First-principles data

DFT-r2SCAN run on YB6 (space group Pm-3m), Sr substituting for Y, 1 in 8 (remark: doubtful: it includes the strain energy of another functional's geometry) finished: substitution energy = -0.48 eV
DFT-PBEsol run on GaAl4As3Sb2 (space group R3m) finished: Hill-averaged shear modulus GH = 33.05 GPa, E_VRH = 84.14 GPa, elastic stiffness coefficient c11 = 109.9 GPa, elastic stiffness coefficient c12 = 39.87 GPa, elastic stiffness coefficient c13 = 33.07 GPa, elastic stiffness coefficient c33 = 123.5 GPa
DFT-PBE run on Ge2Si3C5 (space group P3m1) finished: unit-cell parameter a = 3.165 Å, cell length c = 12.96 Å
rSCAN run on GeSi3 (space group P3) finished: calculated max. energy gap near EF = 0.613 eV, calculated HOMO-LUMO gap = 0.613 eV
DFT-r2SCAN run on TiWSi4 (space group Amm2), (010) surface, 6.7 Å film finished: density of states N(E) averaged over approximately EF ± 0.2 eV = 0.540 states/eV per atom
DFT-HSE06 run on TiO2 (titanium dioxide), (100) slab, about 9 Å thick finished: ionisation energy = 8.72 eV
PET-MAD-S 1.6 (machine-learned potential) run on TaVF (space group Cm) (remark: doubtful: it relaxed to a cell whose proportions differ from the given one's by over 8%) finished: volume per atom = 13.5 Å^3/atom
PBE+D3(BJ) run on Pt2STe2Se (space group P3m1), I_{S}, 1 in 4 finished: substitution energy = 0.75 eV
MACE-MPA-0 (machine-learned potential) run on RuB2-type osmium diboride, Mn_{Os}, 1 in 8 finished: substitution energy = -0.31 eV
DFT-PBE run on LiZrSiP (100) (space group P4/nmm), 7.1 Å film finished: WF = 4.01 eV
DFT-PBE run on AlB2P2Sb (space group P3m1) finished: unit-cell parameter a = 3.618 Å, cell length c = 9.010 Å, density = 3.777 g cm⁻³, average nearest-neighbor distance ⟨dNN⟩ = 2.136 Å, closest atom–atom distance = 1.968 Å
rev-vdW-DF2 run on In2AsSb (100) (space group Pmn21), 6.8 Å film finished: electron affinity = 4.51 eV